First-principles data

CaMnAsBi (I-4m2), Fe substituting for Mn, under +3% of biaxial strain in the (001) plane (on the ordered crystal's own axes), 1 in 10
functional: PBE
substitution energy E_sub: 0.7 eV

In2PAs (P-4m2), S substituting for As, 1 in 8
functional: SevenNet-0 (machine-learned potential)
substitution energy E_sub: -0.5 eV

Cd4SeTe3 (Pm), Al_Cd defect (site 2 of 4), substitution level 1/16
functional: PBE
remark: doubtful: it includes the strain energy of another functional's geometry
substitution energy E_sub: 0.6 eV

CsCl-type LaZn, Al_Zn defect, substitution level 1/16
functional: PBEsol
substitution energy E_sub: -0.1 eV

w-BN (P63mc), P substituting for N, 1 in 24
functional: MACE-MPA-0 (machine-learned potential)
substitution energy E_sub: 8.4 eV

W4S7Se (P3m1), As_S defect (site 7 of 7), substitution level 1/21
functional: rev-vdW-DF2
substitution energy E_sub: 2.1 eV

GeSi11 (P3m1), Sb_Ge defect, substitution level 1/4
functional: optB88-vdW
remark: doubtful: it includes the strain energy of another functional's geometry
substitution energy E_sub: 1.2 eV

Ta2Hf2CN3 (P-6m2), Zr_Hf defect, substitution level 1/8
functional: LDA
remark: doubtful: it includes the strain energy of another functional's geometry
substitution energy E_sub: 0.0 eV

TiPt3SSe7 (Pm), Te substituting for Se (site 2 of 7), 1 in 14
functional: PBE
remark: doubtful: it includes the strain energy of another functional's geometry
substitution energy E_sub: 0.2 eV

CaMg3 (Fm-3m), Cd_Mg defect (next to 8 Mg), substitution level 1/24
functional: PET-OMAD-S (machine-learned potential)
substitution energy E_sub: -0.3 eV

SiGe (P21), Ga_Si defect (site 7 of 8), substitution level 1/16
functional: MACE-MPA-0 (machine-learned potential)
substitution energy E_sub: 0.1 eV

SnSi3 (P3m1), Bi_Sn defect, substitution level 1/9
functional: PBE
remark: doubtful: it includes the strain energy of another functional's geometry
substitution energy E_sub: 1.0 eV

Na2CaOF2 (P4/mmm), Li_Na defect, substitution level 1/8
functional: PBE
substitution energy E_sub: -0.4 eV

TiIrO4 (P-421m), In_Ti defect, substitution level 1/4
functional: MS2
remark: doubtful: it includes the strain energy of another functional's geometry
substitution energy E_sub: 5.2 eV

Co2NiSi6 (P-3m1), In_Si defect (next to 1 Co and 3 Ni), substitution level 1/24
functional: r2SCAN
substitution energy E_sub: 1.6 eV

SnSi2Ge3 (P3m1), Sb_Ge defect (next to 4 Si), substitution level 1/12
functional: r2SCAN+rVV10
remark: doubtful: it includes the strain energy of another functional's geometry
substitution energy E_sub: 0.9 eV